When the reaction Co(cyclo[C(CHCH3)CHCHCHCH])* → Co* + cyclo[C(CHCH3)CHCHCHCH]* on Si-terminated CoSi2(111) is calculated with RPBE//rev-vdW-DF2 (remark: this method puts whole depositions too far uphill), the Δ_rE for separately adsorbed species is 0.94 eV. When the reaction Ti(C2H5)Br3* → TiBr3* + C2H5* on Al-terminated Al3Ti(110) is calculated with optB88-vdW//rev-vdW-DF2 (remark: this method puts whole depositions too far uphill; the program warned about an electronic state), the Δ_rE for separately adsorbed species is 0.20 eV. When the reaction Me-amd* + CH3CH2OH* → HMe-amd* + CH3CH2O* on Ru(0001) (HMe-amd: N,N'-dimethylacetamidine, Me-amd: N,N'-dimethylacetamidinate) is calculated with rev-vdW-DF2 (remark: not checked against measurements), the Δ_rE for separately adsorbed species is -0.40 eV. When the loss of one H atom from adsorbed CH₃NH to the W(110) surface, leaving CH₃N* and H* is calculated with RPBE//rev-vdW-DF2 (remark: not checked against measurements), the Δ_rE for separately adsorbed species is -1.04 eV. We ran r²SCAN+rVV10//rev-vdW-DF2 on the reaction PF3* → PF2* + F* on Rh(111) (remark: not checked against measurements; the slab's lower magnetic state isn't used) and found that its Δ_rE for separately adsorbed species is 0.32 eV. When C–O bond scission in CO* to give C* + O* on the Mo(110) surface precovered with 12.5 CO/nm² (surface cell area 1.12 nm²) is calculated with rev-vdW-DF2 (remark: not checked against measurements), the Δ_rE for separately adsorbed species is -0.75 eV. When the reaction O-H* + HfCp(NMe2)3 → O-Hf(C5H5)(NMe2)2* + HNMe2 (HfCp(NMe2)3 = (cyclopentadienyl)tris(dimethylamido)hafnium) at a full inhibitor layer of ethanethiol (bound by EtSH + OH* → C2H5S* + H2O; 3.3 per nm²) on amorphous HfO2 with 6.7 OH per nm² (1.19 nm² cell) is calculated with r²SCAN+rVV10 (remark: not checked against measurements; a surface atom is drawn up, over an unknown barrier; one patch of a glass that a learned potential made), the reaction energy with the products still adsorbed, referenced to the separated reactants is -1.18 eV and the energy of the separated products relative to the separated reactants is -0.96 eV. When the reaction Ge-H* + SnCl4 → Ge-Cl* + SnHCl3 on 2×1-reconstructed Ge(100) with both atoms of each dimer terminated by one H apiece (1.28 nm² supercell) is calculated with r²SCAN+rVV10 (remark: not checked against measurements), the reaction energy with the products still adsorbed, referenced to the separated reactants is -0.40 eV, the energy of the separated products relative to the separated reactants is -0.05 eV and the desorption energy E_des of the gas-phase product is 0.35 eV. When the etch step *Al + *NH2 + HBr(g) → *Al-Br + NH3(g) (HBr turning NH2 into NH3) on AlN(10-10), with one NH2 on each top Al and one H on each top N (0.93 nm² cell) is calculated with HSE06-D3(BJ)//r²SCAN+rVV10 (remark: not checked against measurements), the energy of the separated products relative to the separated reactants is -1.00 eV and the E(separated products) − E(separated reactants) at the best site found is -1.11 eV. When the loss of one H atom from adsorbed Cu(C₂H₅) to the Cu(111) surface, leaving Cu(C₂H₄)* and H* is calculated with r²SCAN+rVV10//rev-vdW-DF2 (remark: this method puts whole depositions too far uphill), the Δ_rE for separately adsorbed species is -0.29 eV. When the reaction Ru(acac)(CO)2* → Ru(CO)2* + acac* on Al-terminated RuAl(100) (acac: acetylacetonate) is calculated with optB88-vdW//rev-vdW-DF2 (remark: this method puts whole depositions too far uphill), the Δ_rE for separately adsorbed species is -0.24 eV. When the dissociation of adsorbed CH₃CHCHC(CH₃)O into adsorbed CH₃CCHC(CH₃)O and H on the Al/Ni-terminated NiAl(110) surface is calculated with RPBE//rev-vdW-DF2 (remark: not checked against measurements), the Δ_rE for separately adsorbed species is 0.47 eV. We ran rev-vdW-DF2 on r²SCAN+rVV10 geometries on the reaction P-O + H2O → P-OH + H-O of one molecule with one P-O bond in BPSG oxide with atomic ratios B/Si = 3/14 and P/Si = 2/14 (simulation cell Si₂₈B₆P₄O₇₅) (one representative 1.57 Å P–O bond in a 127° P–O–Si linkage, with 4 O ligands on the attacked P and 1 P and 1 Si on the leaving O) (remark: the same calculation in r2SCAN+rVV10 missed its lab check on reaction energies; the glass is a bond-switching model) and found that its product-state energy with the free molecule plus empty glass as the zero of energy (negative = more stable) is -0.21 eV. We ran rev-vdW-DF2//r²SCAN+rVV10 on the reaction TiCl4 → TiCl3* + Cl* on Ru(0001) surface covered by disordered RuO₂ with 3.8 OH/nm² (Ru native-oxide model) (1.57 nm² supercell) (remark: not checked against measurements; a structure isn't fully relaxed; its electronic state is in doubt; one patch of a glass that a learned potential made; the reference surface relaxed to a lower form) and found that its E(adsorbed products) − E(separated reactants), with the surface annealed is -1.36 eV. When the etch step HBr(g) → Br (on 3 Ti) + H (on 3 Ti) (HBr breaking its H-Br bond) on clean (0001) surface of titanium (1.19 nm² surface cell) is calculated with r²SCAN+rVV10 (remark: not checked against measurements; r2SCAN+rVV10's magnetism here may be an artefact), the reaction energy from the separated reactants to the product is -3.79 eV. We ran r²SCAN+rVV10 on the etch step *IrF4 + *F → IrF5(g) (the Ir is an adatom, and takes F from the terrace) on Ir(111) with 1.0×10¹⁴ F/cm² on its terrace (1.02 nm² surface cell) (remark: not checked against measurements) and found that its ΔE_r to the lowest-energy adsorbed product found is 0.12 eV. When the surface reaction Al(C₂H₅)I₂_ads → AlI₂_ads + C₂H₅_ads on Al₃Ta(110), Al termination is calculated with rev-vdW-DF2 (remark: this method puts whole depositions too far uphill), the Δ_rE for separately adsorbed species is 0.45 eV. We ran r²SCAN+rVV10//rev-vdW-DF2 on the reaction Sc(acac)3* → Sc(acac)2* + acac* on Sc/Si-terminated ScSi(010) (axes c < a < b) (acac: acetylacetonate) (remark: this method puts whole depositions too far uphill; the program warned about an electronic state) and found that its Δ_rE for separately adsorbed species is -0.88 eV. When the surface reaction CHCCCHC(ad) → CHCC(ad) + CHC(ad) on Si-terminated TiSi₂(021) (C49 phase, axis order a < c < b) is calculated with RPBE//rev-vdW-DF2 (remark: not checked against measurements; the surface itself rearranges), the Δ_rE for separately adsorbed species is 0.14 eV. When the reaction SiH3* → SiH2* + H* (decomposition of an adsorbed fragment; the group's H moves to a surface Si atom that is three or more bonds from its site, and its Si atom bonds to a surface Si atom that is two bonds from its site) at the two atoms of one dimer (Ge-SiH3 and Ge-H) on otherwise unpassivated Si(001)-(2×1) (2.36 nm² surface cell) is calculated with rev-vdW-DF2//r²SCAN+rVV10 (remark: not checked against measurements; a bare dimer is flat rather than buckled in some state), the E_rxn is -0.39 eV and the reaction energy for forming the product at the most favorable site found is -0.82 eV. When the reaction Mo((CH3)3CN)2(N(CH3)2)* → Mo((CH3)3CN)2* + N(CH3)2* on Mo/N-terminated β-Mo2N(001) is calculated with optB88-vdW//rev-vdW-DF2 (remark: this method puts whole depositions too far uphill; the program warned about an electronic state), the Δ_rE for separately adsorbed species is -0.06 eV. When the reaction C5H9O2* + H2 → tBuCOOH + H* at a full inhibitor layer of pivalic acid (bound by tBuCOOH + OH* → C5H9O2* + H2O; 3.6 per nm²) on a-Al₂O₃ with an OH site density of 7.2 sites/nm² (1.11 nm² supercell) is calculated with HSE06-D3(BJ)//r²SCAN+rVV10 (remark: r2SCAN+rVV10 missed its lab check on layers' densities and losses; one patch of a glass that a learned potential made; the slab has a lower form), the reaction energy with the products still adsorbed, referenced to the separated reactants is 0.77 eV, the energy of the separated products relative to the separated reactants is 2.00 eV and the desorption energy E_des of the gas-phase product is 1.23 eV. When NH₃* + I* → NH₂* + HI* on RhAl(110) (Al/Rh termination) is calculated with r²SCAN+rVV10//rev-vdW-DF2 (remark: not checked against measurements), the Δ_rE for separately adsorbed species is 1.86 eV. We ran rev-vdW-DF2 on the reaction CH2NH* → CH2N* + H* on Ni/Si-terminated NiSi(010) (axes b < a < c) (remark: not checked against measurements) and found that its Δ_rE for separately adsorbed species is 0.51 eV.